DFT results

Formula & Case & Functional & Remark & Gibbs energy of the third transition state relative to the separated reactants (Si-N breaks, 25 °C) [kJ/mol] \\
\hline
Si–N bond cleavage in the silicon nitride cluster model Si(OH)F2-NHSiH3 by HF with H3PO4 in aqueous solution & extra explicit H2O: 3, etchant: 1 mol/L, preassociated, mechanism: associative & ωB97M-V/C-PCM//B3LYP-D4 & this method missed its lab check; no saddle was found, so a constrained structure stands in for it & -0.9 \\